{"formula": "AgHg₂GaS₄", "sg": "I4̄2m", "xc": "hybrid DFT (HSE06)", "computed band gap [eV]": 1.22}
{"formula": "Rh₄SnSb₁₂", "sg": "Im3̄", "xc": "DFT (r2SCAN)", "volume [Å³ per atom]": 24.2}
{"formula": "Zn₂NiTa₂O₈", "sg": "C2/c", "xc": "r2SCANh", "band gap by r2SCANh [eV]": 4.28, "excess of the least direct gap over the band gap by r2SCANh [eV]": 0.17}
{"formula": "Ba₄Cu₂O₇", "sg": "C2/m", "case": "temperature: 900, bands: hse06, carriers: electrons, doping: 19", "xc": "strained cells' levels (r2SCAN, without spin-orbit coupling)", "electrons' deformation potential [eV]": 0.9}
{"formula": "Y₃Pd₄", "sg": "R3̄", "xc": "DFT (r2SCAN)", "bulk modulus [GPa]": 99}
{"formula": "Mn₂ScO₆", "sg": "P3̄1m", "case": "temperature: 300", "xc": "Boltzmann equation in PET-OMat, on a structure that the potential relaxed and DFT didn't", "remark": "without scattering by electrons or spins; metallic, and in good metals electrons carry most of the heat; the lattice part leaves out scattering by electrons, so may be too high", "lattice thermal conductivity along b at 300 K by the Boltzmann equation in a learned potential [W/(m K)]": 10.65, "lattice thermal conductivity along c at 300 K by the Boltzmann equation in a learned potential [W/(m K)]": 6.64}
{"formula": "YSc₂N₃", "sg": "P3̄m1", "xc": "DFT (r2SCAN)", "lattice thermal conductivity along c at 300 K by the Boltzmann equation in r2SCAN [W/(m K)]": 14.85}
{"formula": "Pm₂Ag", "sg": "P4/mmm", "xc": "DFT (r2SCAN)", "formation energy [eV per atom]": -0.18}
{"formula": "Ba₂La₂MgTi₃O₁₂", "sg": "P1", "xc": "DFT (r2SCAN)", "volume [Å³ per atom]": 12.6}
{"formula": "Zn2TlSb2", "sg": "I4cm", "xc": "DFT (r2SCAN)", "net magnetic moment [μB per atom]": 0.00}
{"formula": "Ag₂ZnGeTe₄", "sg": "I4̄", "case": "temperature: 600, bands: hse06, carriers: holes, doping: 19", "xc": "strained cells' stresses (r2SCAN)", "longitudinal modulus, as AMSET was given it [GPa]": 68}
{"formula": "BaSn₂Bi", "sg": "P4/mmm", "xc": "r2SCAN+rVV10, for the best-conducting or the mean polarisation", "energy of the lowest plasmon for the best-conducting or the mean polarisation [eV]": 11.14}